1. KLaZr2O6 (space group P4/mmm): PBEsol+U atomic volume 14 Å³/atom
2. YTiFe4 (space group F-43m), on the lattice of YHfFe4: DFT (r2SCAN) (remark: doubtful) mean density of states in a window of roughly ±0.2 eV centred on EF 0.367 states/eV per atom, electron spin polarization in an energy window around EF -28.71 %, largest single-site spin moment (m_max) 2.467 Bohr magnetons
3. Ru2CuNi (space group Pmmm), -1.5% equibiaxial strain in (001): DFT-PBEsol distance from copper to the furthest atom in its first coordination sphere 2.610 Å, εzz (z normal to the (001) plane) 2.082 %
4. ordered InSb0.5As0.5 (space group P-4m2): DFT (r2SCAN) atomic volume 32 Å³/atom